Calculated properties

Compound, Symmetry, Case, Method, Remark, Result
dissociation of adsorbed N2H4 into adsorbed NH2NH and H on Mo(321) with 2.4 preadsorbed Cp ligands per nm², -, periodic surface cell of 1.67 square nanometres, rev-vdW-DF2, not checked against measurements; the layer has a lower arrangement that the search missed, reaction energy (each species adsorbed separately) -0.86 eV
HfSiO4, I41/amd, "Cu on Hf's site, net spin 3 μB at charge 0 and 2 μB at charge -1", HISS, the same atoms are lower as another defect; the spin is unsure; a lower electronic state was found; such values missed their lab check, vertical emission energy if radiative (electron capture at charge 0) 5.24 eV; vertical photoionization energy (electron release from charge -1) 7.94 eV; vertical emission energy if radiative (hole capture at charge -1) 0.27 eV; vertical photoionization energy (hole release from charge 0) 2.97 eV
m-ZrO2, -, "Ir substitutional on Zr, charge +2, spin 3/2, about C1 symmetry, nucleus: Ir with 6 O at 1.87 to 2.01 Å, part of the defect and with the most spin", HSE, "transition-metal guests' couplings missed their lab check; much of the isotropic part may be the PAW potential's error; the PAW potential made test molecules' isotropic parts too large; the orbital term is left out, and may be large; the isotropic part lacks core polarization; in a test radical the isotropic part was over 25% off the all-electron value", principal ¹⁹³Ir hyperfine value (smallest in size) -69.5 MHz; principal ¹⁹³Ir hyperfine value (middle in size) -72.6 MHz; principal ¹⁹³Ir hyperfine value (largest in size) -73.8 MHz
Si(001)-2×1 surface without adsorbates, -, "band of the antisymmetric Ge-Si stretch of Si bonded to two Cl and two Ge (mixed with the skeletal bend at Si bonded to two Cl and two Ge; one mode per cell) at the reacting site after the step SiCl2(g) → SiCl2* (at neighbouring atoms of two dimers in one row (bare Ge and bare Ge)), slab model with a cell area of 2.4 nm²", r2SCAN+rVV10, the product may have lower forms, mean length of the stretching bonds 2.460 Å; Cartesian force constant between the bond's two atoms (along the bond) 5.5 eV/Å²; share of the named motion in the band 67 %
amorphous indium-gallium oxide (1:5 In:Ga), -, "O atom (of a hydroxyl; neighbours Ga at 1.84 Å (which has 4 O), Ga at 1.89 Å (5 O); H at 1.027 Å; 1.03 Å from the defect) at interstitial H (charge +1; as a hydroxyl; nearest metals Ga at 2.3 Å, Ga at 2.5 Å, In at 2.8 Å, Ga at 2.8 Å and In at 3.3 Å)", HSE06 on r2SCAN geometries, such values missed their lab check; a learned potential made the glass; includes a lasting rearrangement of the glass, quadrupole coupling C_Q of ¹⁷O 8.31 MHz; field-gradient asymmetry η 0.03
(101) surface of α-cristobalite SiO2 with 4.9 Q³ silanols/nm², -, "band of the O-H stretch of OH bonded to Hf (the 2nd highest in wavenumber of 3 such; one mode per cell) at the reacting site after the step O-Hf(NEtMe)(OH)2* + H2O → O-Hf(OH)3* + HNEtMe (earlier: Hf(NEtMe)4 binds at O-H and loses NEtMe as HNEtMe, then H2O replaces the grafted group's NEtMe with OH, releasing HNEtMe (twice)), slab model with a cell area of 1.6 nm²", GGA-PBEsol, such values missed their lab check in r2SCAN+rVV10; the product may have lower forms, harmonic wavenumber 3751 cm-1
Ti, P63/mmc, "Be migration by the vacancy mechanism, on Ti's site, paired with a vacancy of Ti", PBEsol on r2SCAN geometries, the same calculation in r2SCAN missed its lab check on differences between solutes, activation energy of diffusion with equilibrium vacancies 3.19 eV; activation energy of diffusion at a fixed vacancy concentration 0.98 eV
amorphous InGaZnO4 of low density (5.24 g/cm³), -, "O atom (bonded to 2 In and 1 Zn; 2.90 Å from the defect) at an O vacancy with one H 2.5 Å away (charge -1; as H on metal; the missing O was bonded to 2 In and 2 Zn; the metals nearest to the vacant site are In at 1.7 Å, Zn at 1.8 Å, In at 2.1 Å, Zn at 2.3 Å and Ga at 3.4 Å)", HSE06 on r2SCAN geometries, "such values missed their lab check; a learned potential made the glass; it may ionize in a larger cell; metals trap two of the electrons, and in HSE06 such forms are almost never as stable as charge +1", quadrupole coupling C_Q of ¹⁷O 6.15 MHz
"Mg-substituted polar orthorhombic HfO2 with Mg on 3.12% of cation sites, having compensating vacancies on 1.56% and uncompensated vacancies on 1.56% of its O sites", -, "zero stress, one Hf31MgO62 special quasirandom structure (SQS)", r2SCAN+rVV10, not checked against measurements, mean static permittivity (at fixed strain) 20.9; mean optical permittivity 4.82; static permittivity along the long axis a (at fixed strain) 18.4; static permittivity along b (at fixed strain) 22.3; static permittivity along the polar axis c (at fixed strain) 21.9
adsorbate-free Ru(0001) surface, -, "ordered monolayer of the phosphonic acid C7H9O3P (R-PO(OH)2 → RPO3H* + ½ H2, R = benzyl), molecular coverage 3.97 nm⁻², 2 per periodic cell", rev-vdW-DF2, this kind of calculation missed its lab check; such tilts were far too large, mean tilt of the tails from the surface normal 62.5 degrees
non-polar orthorhombic (Pbcn) Hf0.75Zr0.25O2 with Ge on 6.25% of the cation sites, -, "stress-free, one quasi-random Hf23Zr7Ge2O64 cell", r²SCAN, not checked against measurements, energy relative to the polar Pca21 phase 1.0 meV per formula unit
bulk zinc blende (F-43m) ZnO, -, -, LDA on r2SCAN+rVV10 geometries, not checked against measurements, energy relative to the bulk wurtzite (P63mc) phase 13.2 meV per cation
gaseous As(NH2)(NHtBu)2, -, name: aminobis(tert-butylamino)arsine, G0W0@ωB97X-D3(BJ)//ωB97X-D3(BJ), -, "binding energy of occupied level 7 (counted from the highest, with levels of like energy grouped) 12.3 eV; binding energy of occupied level 8 (counted from the highest, with levels of like energy grouped) 12.6 eV; binding energy of occupied level 9 (counted from the highest, with levels of like energy grouped) 13.1 eV; binding energy of occupied level 10 (counted from the highest, with levels of like energy grouped) 13.4 eV; binding energy of occupied level 11 (counted from the highest, with levels of like energy grouped) 13.8 eV; binding energy of occupied level 12 (counted from the highest, with levels of like energy grouped) 14.2 eV"
Zn2SnO4 (P4122) with Ti on 12.5% of the Zn sites (3.1×10²¹ cm⁻³), -, "periodic array of neutral dopants, site beside 6 O, at the undoped r2SCAN lattice, no spin-orbit coupling", LAK on r2SCAN geometries, "not checked against measurements; dopant states pin the Fermi level, so the carrier count is an estimate", shift of the conduction band edge on doping (aligned at the host's cores) 0.003 eV; spectral weight kept by the conduction band edge 94 %; share of the conduction band edge on Ti 2.1 %; spin splitting of the conduction band edge (minority minus majority) 0.034 eV
Al(CH3)2 on the Al/Sc-terminated (111) surface of Al3Sc at an initial CH3 coverage of 8.6 nm⁻², -, periodic surface cell of 1.16 square nanometres, rev-vdW-DF2, this method missed its lab check on clean surfaces, "formation energy (against Al(s), CH4(g) and H2(g)) 1.53 eV; change in adsorption energy from the clean surface (positive if weaker) 1.24 eV"
α-Al2O3, R-3c, "defect pair of a Zr substitutional on Al and a Cl substitutional on O, charge 0, spin 1, about C1 symmetry, nucleus: O with 3 Al at 1.79 to 1.90 Å and 1 Zr at 2.11 Å, 2.11 Å from the atom with the most spin", r2SCAN on HSE06 geometries, the ground state is unsure; in a test radical the isotropic part was over 25% off the all-electron value, isotropic ¹⁷O hyperfine coupling a -3.18 MHz; axial ¹⁷O hyperfine coupling b (A∥ = a + 2b) -2.88 MHz
single Co adatom on one pseudomorphic layer of Zn grown on Cu(100), -, -, r2SCAN+rVV10, "this method missed its lab check on metal adatoms; the adatom is metastable, as it's lower once it enters or rearranges the surface; the adatom is partly embedded, or the surface buckles under it; the added element's arrangement is assumed", adsorption energy from the free atom (negative if bound) -3.542 eV
cubic TaC, Fm-3m, "Ar_i diffusion, at the rate-limiting saddle point for three-dimensional migration, Ar adjacent to 4 C and 4 Ta, while at equilibrium Ar replaces one C and pushes it off its site", r²SCAN, -, Bader charge of Ar -0.29 e; Bader volume of Ar 11.1 Å³
amorphous gallium-zinc oxide (5:1 Ga:Zn), -, "O atom (bonded to 3 Ga and 1 Zn at 1.88 to 2.16 Å), undefected host, quenched structure no. 4", LAK on r2SCAN geometries, such values missed their lab check; a learned potential made the glass, quadrupole coupling C_Q of ¹⁷O 2.25 MHz
zinc-blende GaAs, F-43m, "Ti on Ga's site, charge -1, spin 1, about Td symmetry, nucleus: Ti with 4 As at 2.54 Å, part of the defect and with the most spin", HSE, "transition-metal guests' couplings missed their lab check; much of the isotropic part may be the PAW potential's error; the orbital term is left out, and may be large", principal ⁴⁷Ti hyperfine value (smallest in size) 22.9 MHz; principal ⁴⁷Ti hyperfine value (middle in size) 22.9 MHz; principal ⁴⁷Ti hyperfine value (largest in size) 22.9 MHz; core-polarization part of the isotropic ⁴⁷Ti hyperfine coupling 44.4 MHz
nitrogen vacancy (V_N) in the vicinity of the Al2SiO5/GaN(0001) interface, -, "GaN (000-1) N-face against Al2SiO5, interface 2, 3.5 Å into GaN, site bonded to 4 Ga", HSE, one site in one model; not converged with the cell's size; an unsure charge correction; this method missed its lab check, effective correlation energy U (charge +2) -0.29 eV; effective correlation energy U (charge +1) 2.28 eV
hydroxylated (-111) surface of monoclinic HfO2 with 2.3 terminal OH/nm² and 2.3 bridging OH/nm², -, "band of the O-H stretch of hydrogen-bonded OH bonded to two Hf (one mode per cell) at the reacting site before the step O-H* + InMe3 → O-InMe2* + CH4, slab model with a cell area of 1.3 nm²", r2SCAN+rVV10, not checked against measurements, "infrared intensity (per cell, field normal to the surface) 38 km/mol"
F-43m CdTe host with phosphorus incorporated at 6.25% of the tellurium lattice positions (9.0×10²⁰ cm⁻³), -, "neutral dopant repeated periodically, cell clamped at the dopant-free r2SCAN+rVV10 lattice, SO coupling ignored", TASK on r2SCAN geometries, not checked against measurements, Fermi level below the valence band edge 0.183 eV; Fermi level below the conduction band edge 2.118 eV
clean β-Ga2O3(010) slab, -, "N atom (in C4H12N2Si; bonded to 2 C and Si) of reacted SiH(NMe2)3 (split into C4H12N2Si (on Ga and O), H (on Ga) and C2H6N (on Ga)), θ = 0.73 nm⁻²", HSE06 ΔSCF on r2SCAN+rVV10 geometries, "not checked against measurements; the surface is metastable, as it has a lower form; other products may be lower", core-level N 1s binding-energy shift (relative to N bonded to 2 C and Si in gaseous SiH(NMe2)3) 0.81 eV